Computed values

Within HISS, Cr replacing Hf in baddeleyite-type HfO₂ (spin-polarized, total moment 2 μB at charge state 0 and 3 μB at charge state -1) (remark: such values missed their lab check) is found to have a reorganization energy in charge state 0, from the optimized geometry of charge state -1 of 1.14 eV, a Huang–Rhys S of the final charge state 0 after a vertical transition at the geometry of charge state -1 of 23, an effective phonon frequency ħΩ for charge state 0 in the 0/-1 configuration coordinate diagram of 44 meV, a reorganization energy in charge state -1, from the optimized geometry of charge state 0 of 1.36 eV, a Huang–Rhys S of the final charge state -1 after a vertical transition at the geometry of charge state 0 of 29 and an effective phonon frequency ħΩ for charge state -1 in the 0/-1 configuration coordinate diagram of 43 meV.